First-principles data

Ti on Mo's site beside O on S's site in free-standing monolayer 2H-MoS2 by rev-vdW-DF2 (remark: such values missed their lab check) -> charge-state transition level (0/-) referenced to the VBM 0.78 eV, charge-state transition level (0/-) under the CBM 0.95 eV, ε(0/-1) − E_vac -5.38 eV, charge-state transition level (-/2-) referenced to the VBM 1.76 eV, charge-state transition level (-/2-) under the CBM -0.03 eV, ε(-1/-2) − E_vac -4.40 eV
β-N4Si3, Pt at an interstitial site, spin-polarized, total moment 1 μB at charge state -1 and 0 μB at charge state -2 by HSE (remark: one charge is never the lowest (negative U)) -> charge-state transition level (-/2-) referenced to the VBM 4.04 eV, charge-state transition level (-/2-) under the CBM 1.73 eV
diamond (C), B-vacancy pair (B_C–V_C), most favourable atomic arrangement for each defect charge by DD-r²SCAN -> charge-state transition level (+/0) referenced to the VBM 0.79 eV, pressure dependence of the (+1/0) level above E_V, d(E_T − E_V)/dP 1 meV/GPa, pressure coefficient of the depth of the (+1/0) charge transition level below the conduction band edge 4 meV/GPa
ZnInGaO4 [R3m], Na on In's site by DD-RSH-CAM (remark: the host's gap may be too wide) -> charge-state transition level (0/-) referenced to the VBM 1.62 eV, charge-state transition level (0/-) under the CBM 2.84 eV, charge-state transition level (-/2-) referenced to the VBM 2.34 eV, charge-state transition level (-/2-) under the CBM 2.12 eV